DFT results

Q: What does r²SCAN on HSE06 geometries give for the Si-As pair (Si_C–As_Si) in 4H-SiC (4H polytype, charge 0, spin 1/2, on the hexagonal site of C and the quasi-cubic site of Si, about Cs symmetry, nucleus: C with 3 Si at 1.87 Å and 1 As at 1.98 Å, 1.98 Å from the atom with the most spin) (remark: this charge is never the stable one; in a test radical the isotropic part was over 25% off the all-electron value)?
A: The isotropic ¹³C hyperfine coupling constant is 106 MHz and the anisotropic ¹³C HFC A_aniso (A∥ = A_iso + 2A_aniso) is 10.4 MHz.

Q: What does DD-PBE0 on HSE06 geometries give for Hf at a substitutional site (Hf_C) in diamond (C) (charge -1, spin 1/2, about D2d symmetry, nucleus: C with 3 C at 1.49 Å and 1 Hf at 1.92 Å, 1.92 Å from the atom with the most spin, mean of 4 alike)?
A: The isotropic ¹³C hyperfine coupling constant is -8.90 MHz, the anisotropic ¹³C HFC A_aniso (A∥ = A_iso + 2A_aniso) is -0.45 MHz and the Voronoi atomic spin population ρ is 0.026 electrons.